DFT results

Compound & Space group & Functional & Result \\
\hline
Ca2AsH & P4/nmm & LDA & effective mass of electrons 0.57 m0 \\
RhCoAl2 & P4/mmm & BEEF-vdW & formation energy -0.82 eV atom⁻¹ \\